Simulation summary

rMS-RPBEl run on ordered Cd₀.₂Hg₀.₈Se₀.₄Te₀.₆ in I4̄m2, (100) slab, 9.0 Å thick layer (remark: doubtful: it includes the strain energy of another functional's geometry) finished: surface energy σ = 0.0 J/m²
r2SCAN run on HfGeSi₂O₈ in Cmm2, (100) slab, 9.2 Å thick layer finished: surface energy σ = 1.2 J/m²
PBEsol run on ordered Cd₀.₈Hg₀.₂S₀.₈Se₀.₂ in R3m, (112̄0) slab, 4.2 Å thick layer finished: surface energy σ = 0.3 J/m²
PET-OMat-S (machine-learned potential) run on Fe₂Co₂Ni in I4mm, (110) slab, 5.2 Å thick layer finished: surface energy σ = 2.5 J/m²
PBEsol run on ordered Mg₀.₈Zn₀.₂Cu in P4/mmm, (110) slab, 4.4 Å thick layer finished: surface energy σ = 1.0 J/m²
PBEsol run on Co₃PtNi₃ in P6₃/m, (0001) slab, 8.2 Å thick layer finished: surface energy σ = 2.3 J/m²
HSE06 run on AcScTeO6 in P312, (11-20) surface, 5.4 Å film finished: surface energy σ = 1.1 J/m²
PBEsol run on SrNiGe₂ in Cmcm, (001) slab, 6.3 Å thick layer finished: surface energy σ = 1.1 J/m²
HSE06 run on Na2TiTeO6 in R-3, (11-20) surface, 8.1 Å film finished: surface energy σ = 1.1 J/m²
HSE06 run on Mg₂YAg in F4̄3m, (110) slab, 5.0 Å thick layer (remark: doubtful: it includes the strain energy of another functional's geometry) finished: surface energy σ = 0.9 J/m²
r2SCAN run on La₂NiCuGe₂ in P6̄m2, (112̄0) slab, 6.2 Å thick layer finished: surface energy σ = 1.4 J/m²
PBEsol run on RuB in Immm, (010) slab, 4.9 Å thick layer finished: surface energy σ = 3.4 J/m²